compound, symmetry, system, theory, remark, result
CsMgSbBr6, P312, -, PET-OMat-S (machine-learned potential), without LO-TO splitting, highest optical phonon frequency at Γ 234 cm⁻¹
RbLiZnF6 (rubidium lithium zinc fluoride), P312, -0.75% uniaxial deformation along [0001], DFT-PBEsol, without LO-TO splitting, highest optical phonon frequency at Γ 465 cm⁻¹
TiPtAg intermetallic, P4/nmm, -, HISS, -, average volume per atom 16.2 Å3/atom
Bi2In2S5O, P1, -1.5% (010) biaxial strain, DFT-r2SCAN, -, unit-cell parameter a 6.370 Å; cell parameter along the b axis 6.742 Å; lattice constant c 6.759 Å; D_calc 5.909 g/cm^3; ⟨d_NN⟩ 2.377 Å; minimum first-shell coordination distance d_min of O 2.116 Å